- K3NpSe6Sr2 (C2/m), 237Np Mössbauer spectrum: r2SCAN+rVV10 Np Mössbauer isomer shift with respect to NpAl2 -12 mm/s
- AgLi2NpSe4 (P2/m), 237Np Mössbauer spectrum: DFT-r2SCAN Np Mössbauer isomer shift with respect to NpAl2 -1 mm/s
- NpRb3S8Y3 (R-3m), 237Np Mössbauer spectrum: r2SCAN+rVV10 Np Mössbauer isomer shift with respect to NpAl2 -4 mm/s